Simulation summary

## Hg3UF6 (P-31m)
r2SCAN+rVV10 results
T_lum (film thickness 10 nm): 73 %